First-principles data

Cu<sub>2</sub>Se (space group No. 224) / DFT-PBEsol / calculated band gap: 1.7 eV; vs expt.: Cu2Se (phase not stated): band gap 1.4 eV (300 K, indirect)
Zn<sub>3</sub>Mg<sub>2</sub>S<sub>5</sub> (space group No. 160) / DFT-HSE06 / calculated band gap: 3.6 eV
ZnPtNiMg (space group No. 216) / N12-SX / calculated band gap: 0.0 eV
InSrCsCl<sub>6</sub> (space group No. 149) / vdW-DF3-opt2 / calculated band gap: 3.6 eV